DFT results

Formula	Symmetry	System	Method	Remark	Result
rubidium potassium phosphide RbK5P2	P3m1, no. 156	-	Hartree-Fock	-	bulk modulus 14 GPa
O12PbSe4Sn	P-1, no. 2	-	HSE06+BSE	-	binding energy of the lowest direct exciton 1.031 eV; energy of the lowest bright exciton 2.667 eV; refractive index at 589 nm with excitons 2.164
cubic CdO2	Pa-3, no. 205	biaxially strained by -3.6% in the (110) plane, cell otherwise fixed	DFT (r2SCAN)	-	mean distance to the nearest neighbour 1.726 Å; shortest distance from Cd to its first shell of neighbours 2.228 Å; longest distance from Cd to its first shell of neighbours 2.263 Å
Ge2TiCl8	C2/m	-	DFT-LDA	doubtful	mean electron effective mass 0.89 m_e